Relaxed structures from a DFT study of Mg on C's site next to a vacancy of C in C (Fd-3m)

They can include metastable forms and reference structures, such as a clean host or a free molecule. Learned potentials proposed many of the starting structures, and made any amorphous part.

A periodic cell (C254Mg, charge -1, net moment 1 μB), relaxed in r2SCAN:
255
Lattice="-7.1201 7.1201 7.1201 7.1201 -7.1201 7.1201 7.1201 7.1201 -7.1201" pbc="T T T"
C 6.231 6.229 -6.225
C 7.119 5.34 -5.337
C 5.339 7.12 -5.338
C 4.449 6.23 -4.45
C 6.229 4.449 -4.449
C 7.119 3.56 -3.56
C 5.338 5.339 -3.561
C 3.561 7.121 -3.56
C 9.784 2.681 -2.66
C 4.448 4.448 -2.672
C 8.002 4.458 -2.67
C 2.672 6.232 -2.672
C 6.227 6.232 -2.671
C 4.45 8.01 -2.671
C 2.672 9.787 -2.67
C 7.121 1.779 -1.781
C 1.78 3.561 -1.778
C 5.34 3.555 -1.786
C 8.887 3.575 -1.78
C 3.559 5.339 -1.782
C 7.116 5.342 -1.783
C 1.78 7.121 -1.781
C 5.339 7.12 -1.782
C 3.561 8.899 -1.781
C 1.783 10.675 -1.782
C 10.614 1.866 -1.698
C 2.669 0.89 -0.89
C 6.231 0.889 -0.891
C 9.796 0.905 -0.891
C 0.902 2.67 -0.874
C 4.449 2.665 -0.894
C 8.008 2.671 -0.889
C 2.67 4.448 -0.892
C 6.228 4.442 -0.899
C 0.889 6.234 -0.89
C 4.45 6.226 -0.895
C 2.669 8.009 -0.893
C 6.23 8.009 -0.892
C 0.013 0.001 0.016
C 3.56 0.001 -0.001
C 7.122 0 0
C 10.685 0.006 -0.003
C 1.787 1.781 0.009
C 5.34 1.778 -0.002
C 8.892 1.78 0.01
C 0.001 3.566 0.008
C 3.561 3.553 -0.005
C 7.119 3.557 -0.002
C 1.779 5.339 -0.002
C 5.341 5.324 -0.016
C 3.56 7.118 -0.004
C 7.12 7.115 -0.007
C 1.773 8.899 -0.008
C 5.339 8.898 0
C -0.001 10.678 0
C 2.67 -0.887 0.89
C 6.231 -0.89 0.89
C 9.792 -0.888 0.887
C 0.897 0.891 0.899
C 4.451 0.89 0.89
C 8.007 0.891 0.894
C 11.571 0.892 0.89
C -0.89 2.672 0.894
C 2.674 2.667 0.893
C 6.23 2.667 0.889
C 9.789 2.673 0.896
C 4.45 4.436 0.877
C 8.011 4.446 0.889
C 0.89 4.451 0.894
C -0.892 6.24 0.898
C 2.669 6.226 0.884
C 6.227 6.205 0.864
C 0.882 8.01 0.883
C 4.453 8.003 0.884
C -0.891 9.789 0.892
C 2.656 9.79 0.874
C 0.888 11.571 0.89
C 3.558 -1.774 1.779
C 7.117 -1.783 1.784
C 10.678 -1.781 1.78
C 1.782 0.002 1.785
C 5.34 0 1.78
C 8.899 0 1.78
C 0 1.781 1.784
C 3.563 1.78 1.783
C 7.118 1.778 1.782
C 10.68 1.781 1.782
C -1.78 3.563 1.785
C 1.78 3.558 1.782
C 5.34 3.555 1.777
C 8.9 3.559 1.783
C -0.001 5.343 1.783
C 3.561 5.319 1.761
C 7.121 5.332 1.775
C -1.781 7.126 1.786
C 1.767 7.12 1.765
C 5.355 7.091 1.753
C -0.001 8.901 1.78
C 3.553 8.902 1.768
C -1.782 10.677 1.783
C 1.777 10.682 1.779
C 4.445 6.21 2.648
C 6.281 7.919 2.584
C 2.656 -2.652 2.671
C 6.226 -2.673 2.678
C 9.786 -2.671 2.671
C 0.887 -0.885 2.672
C 4.45 -0.888 2.671
C 8.01 -0.89 2.671
C -0.891 0.891 2.671
C 2.672 0.891 2.673
C 6.229 0.89 2.671
C 9.79 0.89 2.67
C -2.669 2.67 2.672
C 0.889 2.669 2.672
C 4.451 2.668 2.671
C 8.009 2.668 2.671
C 2.669 4.444 2.667
C 6.23 4.446 2.668
C -0.891 4.451 2.673
C -2.671 6.235 2.675
C 0.888 6.23 2.669
C 8.023 6.213 2.671
C -0.891 8.012 2.673
C 2.664 8.001 2.66
C -2.672 9.789 2.672
C 0.891 9.79 2.671
C 3.494 7.037 3.475
C 7.124 7.107 3.542
C 7.109 -3.561 3.582
C 10.677 -3.561 3.56
C 3.552 -3.545 3.559
C 1.772 -1.77 3.561
C 5.339 -1.779 3.563
C 8.903 -1.775 3.563
C -0.003 0.003 3.561
C 3.56 0.002 3.561
C 7.119 0 3.56
C -1.78 1.78 3.561
C 1.78 1.781 3.562
C 5.34 1.779 3.56
C 8.9 1.779 3.56
C -3.557 3.558 3.561
C -0.002 3.558 3.562
C 3.56 3.558 3.56
C 7.121 3.557 3.559
C -1.78 5.342 3.562
C 1.772 5.33 3.56
C 5.339 5.334 3.556
C 8.908 5.331 3.559
C -3.562 7.122 3.562
C 0.001 7.121 3.561
C -1.781 8.9 3.561
C 1.783 8.899 3.561
Mg 4.923 8.466 3.993
C 9.786 -4.451 4.45
C 8.016 -2.659 4.45
C 8.009 0.89 4.449
C 6.229 2.669 4.45
C 0.887 4.446 4.449
C 4.451 4.45 4.449
C 8.018 4.441 4.449
C 2.676 6.231 4.436
C 0.894 8.011 4.45
C -0.891 9.788 4.448
C 6.28 -4.361 4.539
C 4.452 -2.662 4.457
C 2.669 -0.886 4.452
C 6.23 -0.887 4.452
C 0.889 0.891 4.451
C 4.45 0.891 4.451
C -0.891 2.669 4.451
C 2.67 2.67 4.451
C -2.669 4.45 4.451
C -4.451 6.23 4.45
C -0.889 6.231 4.451
C 6.24 6.217 4.452
C -2.671 8.01 4.45
C 3.56 -1.775 5.343
C 7.12 -1.773 5.345
C 1.78 0.002 5.339
C 5.339 0.002 5.341
C -0.001 1.78 5.341
C 3.56 1.78 5.34
C 7.117 1.78 5.338
C -1.78 3.56 5.341
C 1.779 3.56 5.341
C 5.339 3.559 5.34
C -3.56 5.342 5.339
C 0.002 5.341 5.34
C 3.565 5.344 5.335
C 7.133 5.324 5.34
C -1.78 7.122 5.339
C 1.79 7.126 5.334
C -3.562 8.899 5.338
C 7.122 -5.322 5.352
C 5.355 -3.532 5.368
C 5.427 7.032 5.428
C 6.239 -6.231 6.242
C 4.444 -4.428 6.25
C 2.669 -2.663 6.234
C 0.889 -0.889 6.227
C 4.45 -0.884 6.235
C 2.672 0.892 6.228
C 6.227 0.891 6.229
C -2.67 2.669 6.229
C 0.89 2.67 6.231
C 4.449 2.67 6.231
C 8.007 2.668 6.226
C 6.231 4.445 6.232
C -4.45 4.45 6.228
C -0.889 4.451 6.231
C 2.672 4.453 6.228
C -6.228 6.229 6.231
C -2.67 6.233 6.227
C 0.896 6.233 6.227
C 4.46 6.23 6.231
C 6.227 -2.643 6.255
C 5.339 -5.336 7.125
C 3.561 -3.541 7.141
C 1.779 -1.777 7.121
C 5.341 -1.763 7.137
C 3.56 0.003 7.121
C 7.116 0.004 7.119
C 1.783 1.778 7.116
C 5.338 1.781 7.121
C -3.561 3.562 7.115
C -0.004 3.557 7.124
C 3.558 3.56 7.122
C -5.339 5.34 7.121
C -1.78 5.345 7.115
C 1.781 5.341 7.12
C 5.34 5.328 7.132
C 4.45 -2.657 8.024
C 2.67 -0.888 8.012
C 0.896 0.891 8
C 4.448 0.893 8.013
C -0.895 2.662 8.015
C 2.666 2.67 8.012
C 0.887 4.448 8.012
C 4.449 4.445 8.016
C -2.67 4.463 7.998
C 3.561 -1.775 8.908
C 1.781 -0.002 8.899
C -0.011 1.758 8.902
C 3.556 1.781 8.902
C -1.788 3.561 8.9
C 1.77 3.555 8.905
C -2.764 2.768 9.696
C 2.674 -2.673 9.793
C 2.666 0.89 9.791
C 0.873 2.662 9.799
C 1.771 1.779 10.681
C 0.88 0.893 11.567
C 1.775 0.002 12.458

A periodic cell (C254Mg, charge -1, net moment 3 μB), relaxed in HSE06:
255
Lattice="-7.0907 7.0907 7.0907 7.0907 -7.0907 7.0907 7.0907 7.0907 -7.0907" pbc="T T T"
C 7.105 5.318 -5.309
C 6.205 4.431 -4.432
C 6.202 7.976 -4.436
C 7.087 3.548 -3.545
C 5.317 5.319 -3.549
C 2.659 2.661 -2.66
C 6.201 2.66 -2.659
C 9.726 2.685 -2.656
C 4.431 4.433 -2.661
C 7.969 4.441 -2.658
C 2.66 6.204 -2.661
C 6.201 6.206 -2.66
C 4.433 7.975 -2.66
C 2.668 9.742 -2.657
C 3.545 1.773 -1.773
C 7.085 1.777 -1.773
C 10.606 1.802 -1.78
C 5.315 3.548 -1.774
C 1.778 3.552 -1.773
C 8.847 3.562 -1.773
C 3.547 5.32 -1.774
C 7.084 5.324 -1.773
C 1.775 7.088 -1.773
C 5.317 7.09 -1.773
C 3.551 8.858 -1.773
C 1.789 10.62 -1.773
C 2.66 0.886 -0.887
C 6.202 0.887 -0.887
C 9.722 0.917 -0.877
C 0.899 2.672 -0.887
C 4.43 2.66 -0.887
C 7.96 2.675 -0.886
C 2.662 4.435 -0.887
C 6.198 4.437 -0.886
C 0.887 6.204 -0.887
C 4.432 6.205 -0.886
C 2.664 7.971 -0.886
C 6.202 7.975 -0.885
C 0.902 9.733 -0.886
C 0.013 0.003 0.006
C 7.088 0.001 0
C 1.777 1.774 0.001
C 5.317 1.771 -0.002
C 8.837 1.796 -0.002
C 3.546 3.547 0
C 0.001 3.551 0.001
C 7.081 3.553 -0.001
C 1.774 5.319 0
C 5.316 5.321 0.002
C 3.548 7.089 0.002
C 7.089 7.091 0.003
C 1.78 8.854 -0.001
C 0.023 10.61 -0.002
C 10.549 0.09 0.055
C 2.662 -0.887 0.887
C 6.204 -0.886 0.886
C 9.749 -0.869 0.878
C 0.901 0.886 0.898
C 4.431 0.884 0.884
C 7.97 0.891 0.887
C 11.509 0.899 0.889
C -0.887 2.676 0.9
C 2.661 2.659 0.886
C 6.201 2.657 0.883
C 9.744 2.667 0.887
C 0.886 4.435 0.886
C 4.431 4.432 0.888
C 7.974 4.435 0.886
C 2.659 6.204 0.888
C 6.203 6.205 0.89
C 0.885 7.974 0.883
C 4.432 7.976 0.89
C -0.882 9.742 0.887
C 2.661 9.747 0.886
C 0.893 11.517 0.887
C -0.878 13.282 0.887
C 3.546 -1.772 1.772
C 7.09 -1.772 1.773
C 1.78 -0.001 1.779
C 5.318 -0.001 1.772
C 8.853 0 1.779
C 12.405 -0.002 1.764
C 0.001 1.774 1.775
C 3.546 1.768 1.77
C 7.087 1.772 1.773
C 10.636 1.789 1.783
C 1.772 3.545 1.771
C 5.318 3.537 1.766
C 8.862 3.549 1.774
C -1.774 3.555 1.781
C -0.004 5.32 1.771
C 3.547 5.32 1.777
C 7.091 5.317 1.773
C -1.774 7.091 1.773
C 1.765 7.091 1.767
C 5.317 7.09 1.781
C -0.001 8.86 1.773
C 3.544 8.864 1.773
C -1.774 10.625 1.779
C 1.775 10.635 1.774
C 6.204 4.416 2.649
C 2.659 -2.656 2.659
C 6.204 -2.659 2.659
C 0.893 -0.887 2.665
C 4.432 -0.886 2.66
C 7.972 -0.885 2.662
C 11.522 -0.886 2.652
C 2.663 0.885 2.662
C 6.203 0.885 2.659
C 9.749 0.888 2.659
C 4.432 2.649 2.652
C -2.66 2.667 2.666
C 0.886 2.659 2.661
C 7.978 2.656 2.659
C -0.888 4.437 2.662
C 2.658 4.43 2.657
C -2.66 6.206 2.66
C 0.878 6.205 2.653
C 4.434 6.207 2.668
C -0.888 7.976 2.66
C 2.644 7.977 2.65
C 6.198 7.971 2.674
C -2.658 9.745 2.662
C 0.883 9.751 2.659
C 3.541 -3.538 3.545
C 7.088 -3.547 3.548
C 1.774 -1.769 3.549
C 5.318 -1.772 3.546
C 8.864 -1.772 3.542
C -0.001 0 3.544
C 3.547 0 3.548
C 7.089 -0.002 3.547
C 10.637 -0.001 3.542
C -1.773 1.773 3.545
C 1.772 1.77 3.546
C 5.319 1.768 3.545
C 8.866 1.77 3.546
C -3.542 3.547 3.55
C -0.003 3.545 3.546
C 3.545 3.528 3.533
C 7.096 3.537 3.545
C -1.773 5.321 3.548
C 1.757 5.318 3.534
C 5.331 5.306 3.543
C -3.546 7.091 3.546
C -0.004 7.092 3.545
C 3.536 7.103 3.545
C -1.775 8.861 3.548
C 1.765 8.869 3.545
C 7.091 7.074 3.554
C 5.302 8.866 3.554
C 6.199 -4.433 4.436
C 4.43 -2.656 4.432
C 7.978 -2.658 4.43
C 2.66 -0.885 4.434
C 6.203 -0.886 4.433
C 0.884 0.885 4.432
C 4.432 0.885 4.433
C 7.978 0.883 4.432
C -0.888 2.657 4.432
C 2.657 2.653 4.431
C 6.207 2.653 4.431
C -2.658 4.433 4.435
C 0.881 4.43 4.432
C 4.429 4.415 4.424
C 8.002 4.408 4.434
C 6.291 6.115 4.377
C -4.43 6.203 4.432
C -0.888 6.205 4.433
C 2.645 6.202 4.427
C -2.66 7.976 4.433
C 0.881 7.98 4.432
C 4.343 8.069 4.377
C 3.451 5.22 5.233
C 7.094 -5.313 5.323
C 5.316 -3.543 5.319
C 3.544 -1.77 5.319
C 7.091 -1.772 5.318
C 1.771 0.001 5.319
C 5.318 -0.001 5.319
C -0.004 1.769 5.319
C 3.545 1.77 5.319
C 7.095 1.767 5.318
C -1.772 3.545 5.319
C 1.76 3.532 5.32
C 5.324 3.537 5.319
C -3.544 5.318 5.32
C -0.002 5.319 5.319
C 7.117 5.288 5.31
C -5.318 7.089 5.319
C -1.774 7.091 5.319
C 1.766 7.097 5.321
Mg 4.874 6.648 5.762
C 4.425 -4.423 6.204
C 2.654 -2.653 6.205
C 6.204 -2.657 6.204
C 0.883 -0.884 6.206
C 4.431 -0.885 6.205
C 2.658 0.886 6.205
C 6.204 0.884 6.204
C -2.657 2.657 6.206
C 0.88 2.653 6.205
C 4.433 2.657 6.204
C -4.427 4.428 6.205
C -0.887 4.431 6.205
C 2.655 4.427 6.2
C 6.233 4.403 6.212
C -6.198 6.198 6.202
C -2.659 6.204 6.204
C 0.885 6.207 6.204
C 6.297 -6.106 6.29
C 5.32 -5.301 7.099
C 3.542 -3.539 7.092
C 1.771 -1.769 7.091
C 5.317 -1.771 7.09
C 3.545 0 7.09
C 7.089 -0.001 7.089
C -1.773 1.771 7.094
C 1.771 1.772 7.093
C 5.319 1.77 7.091
C -3.543 3.544 7.091
C -0.001 3.544 7.093
C 3.55 3.547 7.087
C 5.406 5.227 7.146
C -5.314 5.316 7.091
C -1.773 5.319 7.09
C 1.775 5.324 7.087
C -3.545 7.09 7.09
C 4.43 -2.655 7.978
C 2.66 -0.884 7.976
C 6.202 -0.886 7.975
C 0.885 0.886 7.981
C 4.431 0.886 7.977
C -0.887 2.658 7.981
C 2.661 2.661 7.975
C -2.658 4.434 7.975
C 0.888 4.434 7.975
C 4.447 4.43 7.969
C 3.551 5.325 8.849
C 3.546 -1.771 8.864
C 1.776 -0.002 8.861
C -0.004 1.769 8.872
C 3.545 1.772 8.864
C 1.773 3.546 8.862
C -1.775 3.55 8.861
C 0.896 -0.886 9.744
C 2.658 0.886 9.75
C -2.659 2.67 9.744
C 2.662 4.436 9.742
C 2.662 -2.658 9.751
C 0.885 2.658 9.752
C 1.779 -1.777 10.636
C 1.77 1.77 10.639
C 3.545 3.546 10.633
C 0.883 0.881 11.526

A periodic cell (C254Mg, charge -1, net moment 1 μB), relaxed in HSE06:
255
Lattice="-7.0907 7.0907 7.0907 7.0907 -7.0907 7.0907 7.0907 7.0907 -7.0907" pbc="T T T"
C 6.205 6.203 -6.2
C 7.09 5.318 -5.315
C 5.317 7.091 -5.317
C 6.203 4.43 -4.431
C 7.089 3.546 -3.546
C 5.316 5.317 -3.546
C 3.546 7.092 -3.545
C 9.743 2.67 -2.652
C 4.429 4.429 -2.661
C 7.969 4.439 -2.66
C 2.661 6.207 -2.661
C 6.201 6.205 -2.66
C 4.432 7.977 -2.66
C 2.661 9.747 -2.659
C 1.773 3.547 -1.771
C 5.317 3.54 -1.779
C 8.851 3.56 -1.772
C 3.545 5.317 -1.775
C 7.086 5.319 -1.776
C 1.773 7.092 -1.774
C 5.317 7.09 -1.774
C 3.546 8.862 -1.774
C 1.775 10.631 -1.774
C 10.566 1.856 -1.691
C 2.658 0.887 -0.886
C 9.753 0.897 -0.886
C 0.898 2.658 -0.87
C 4.43 2.654 -0.891
C 7.975 2.659 -0.886
C 2.659 4.43 -0.888
C 6.202 4.423 -0.896
C 0.886 6.208 -0.886
C 4.431 6.2 -0.892
C 2.658 7.976 -0.89
C 6.204 7.975 -0.888
C 0.013 0 0.016
C 3.545 0.001 -0.002
C 7.092 0 0
C 10.64 0.004 -0.002
C 1.78 1.774 0.01
C 5.318 1.771 -0.002
C 8.855 1.772 0.01
C 3.546 3.539 -0.005
C 7.089 3.542 -0.002
C 0.001 3.551 0.008
C 1.771 5.317 -0.002
C 5.319 5.301 -0.017
C 3.545 7.089 -0.004
C 7.091 7.085 -0.007
C 1.765 8.863 -0.009
C 5.317 8.861 0
C -0.001 10.634 0
C 2.659 -0.884 0.886
C 6.205 -0.886 0.886
C 9.751 -0.885 0.884
C 0.894 0.887 0.895
C 4.432 0.886 0.886
C 7.973 0.887 0.891
C 11.523 0.888 0.887
C -0.886 2.661 0.891
C 2.663 2.656 0.89
C 6.204 2.656 0.885
C 9.749 2.661 0.892
C 0.887 4.433 0.891
C 4.432 4.419 0.874
C 7.978 4.427 0.885
C -0.889 6.214 0.895
C 2.658 6.201 0.881
C 6.201 6.177 0.859
C 0.879 7.978 0.879
C 4.435 7.969 0.88
C -0.888 9.749 0.888
C 2.646 9.75 0.87
C 0.884 11.523 0.886
C 5.334 7.059 1.742
C 3.544 -1.767 1.772
C 7.087 -1.775 1.776
C 10.634 -1.774 1.773
C 1.775 0.002 1.777
C 5.318 0 1.773
C 8.863 0 1.773
C 0 1.773 1.776
C 3.548 1.772 1.775
C 7.088 1.771 1.775
C 10.636 1.773 1.774
C -1.773 3.548 1.777
C 1.773 3.543 1.774
C 5.318 3.541 1.77
C 8.864 3.544 1.775
C -0.001 5.321 1.776
C 3.546 5.299 1.756
C 7.092 5.31 1.767
C -1.773 7.097 1.779
C 1.76 7.091 1.759
C -0.001 8.864 1.773
C 3.538 8.864 1.759
C -1.775 10.633 1.776
C 1.769 10.638 1.771
C 4.429 6.185 2.638
C 6.254 7.885 2.569
C 2.652 7.971 2.649
C 6.201 -2.662 2.667
C 9.745 -2.66 2.66
C 2.645 -2.642 2.66
C 0.883 -0.882 2.661
C 4.432 -0.885 2.66
C 7.977 -0.887 2.66
C 11.521 -0.887 2.659
C -0.888 0.887 2.66
C 2.661 0.887 2.662
C 6.203 0.886 2.66
C 9.75 0.886 2.659
C -2.658 2.659 2.661
C 0.886 2.658 2.661
C 4.433 2.657 2.66
C 7.976 2.657 2.66
C -0.887 4.433 2.662
C 2.658 4.426 2.657
C 6.205 4.427 2.657
C -2.66 6.209 2.664
C 0.884 6.204 2.659
C 7.99 6.187 2.66
C -0.887 7.979 2.662
C -2.662 9.748 2.661
C 0.887 9.75 2.659
C 3.537 -3.53 3.545
C 1.765 -1.763 3.546
C 5.317 -1.771 3.548
C 8.866 -1.768 3.548
C -0.003 0.002 3.546
C 3.546 0.001 3.547
C 7.09 0 3.546
C -1.773 1.773 3.546
C 1.773 1.773 3.547
C 5.318 1.772 3.546
C 8.863 1.771 3.545
C -3.543 3.543 3.546
C -0.002 3.544 3.547
C 3.545 3.544 3.545
C 7.091 3.542 3.545
C -1.773 5.32 3.548
C 1.764 5.308 3.546
C 5.317 5.313 3.542
C 8.871 5.308 3.544
C 3.475 7.008 3.462
C -3.548 7.093 3.547
C 0.001 7.092 3.546
C 7.095 7.076 3.526
C -1.774 8.863 3.546
C 1.775 8.863 3.546
C 7.081 -3.544 3.566
Mg 4.921 8.437 3.971
C 9.745 -4.433 4.431
C 4.435 -2.651 4.44
C 7.983 -2.648 4.431
C 2.658 -0.882 4.433
C 6.204 -0.884 4.434
C 0.885 0.887 4.432
C 4.432 0.887 4.432
C 7.976 0.886 4.431
C -0.887 2.658 4.432
C 2.659 2.659 4.432
C 6.203 2.658 4.431
C -2.659 4.432 4.433
C 0.882 4.428 4.431
C 4.432 4.431 4.43
C 7.985 4.423 4.431
C -0.886 6.205 4.433
C 2.662 6.204 4.421
C 6.215 6.191 4.432
C -2.661 7.977 4.432
C 0.89 7.978 4.431
C -0.887 9.747 4.43
C 6.253 -4.34 4.522
C 7.094 -5.299 5.331
C 5.334 -3.514 5.349
C 3.545 -1.768 5.321
C 7.091 -1.765 5.323
C 1.773 0.001 5.317
C 5.317 0.002 5.319
C -0.001 1.773 5.318
C 3.546 1.773 5.317
C 7.088 1.772 5.316
C -1.773 3.546 5.318
C 1.772 3.545 5.319
C 5.317 3.544 5.318
C -3.546 5.32 5.317
C 0.001 5.318 5.318
C 3.55 5.32 5.314
C 7.104 5.302 5.318
C -1.773 7.092 5.317
C 1.781 7.095 5.313
C -3.548 8.862 5.316
C 0.001 8.863 5.317
C 5.404 7.001 5.407
C 6.215 -6.204 6.218
C 4.429 -4.41 6.223
C 2.658 -2.653 6.208
C 6.201 -2.631 6.231
C 0.886 -0.886 6.201
C 4.431 -0.881 6.209
C 2.661 0.888 6.202
C 6.201 0.888 6.204
C -2.659 2.658 6.203
C 0.886 2.659 6.205
C 4.43 2.659 6.205
C 7.974 2.657 6.2
C -4.432 4.432 6.202
C -0.886 4.432 6.205
C 2.66 4.434 6.203
C 6.205 4.427 6.206
C -6.202 6.203 6.205
C -2.659 6.208 6.201
C 0.891 6.207 6.202
C 4.439 6.201 6.207
C -0.886 7.976 6.204
C 5.317 -5.315 7.096
C 3.546 -3.528 7.11
C 1.771 -1.77 7.092
C 5.319 -1.755 7.108
C 3.545 0.003 7.092
C 7.086 0.003 7.09
C 1.776 1.77 7.086
C 5.316 1.773 7.092
C -3.546 3.547 7.086
C -0.003 3.542 7.094
C 3.543 3.545 7.093
C -5.317 5.318 7.091
C -1.773 5.324 7.085
C 1.773 5.318 7.091
C 5.317 5.306 7.103
C 4.432 -2.647 7.99
C 2.659 -0.884 7.979
C 0.893 0.887 7.966
C 4.43 0.889 7.98
C -0.89 2.651 7.981
C 2.655 2.658 7.978
C -2.658 4.444 7.965
C 0.883 4.43 7.979
C 4.431 4.426 7.983
C 3.546 -1.768 8.87
C 1.773 -0.002 8.862
C -0.009 1.751 8.863
C 3.541 1.773 8.865
C -1.777 3.548 8.861
C 1.763 3.54 8.869
C -2.753 2.759 9.652
C 2.664 -2.663 9.753
C 2.654 0.887 9.751
C 0.868 2.651 9.758
C 1.763 1.772 10.637
C 3.541 3.544 10.636
C 2.658 -0.886 11.522
C 0.875 0.889 11.519
C 1.767 0.002 12.406
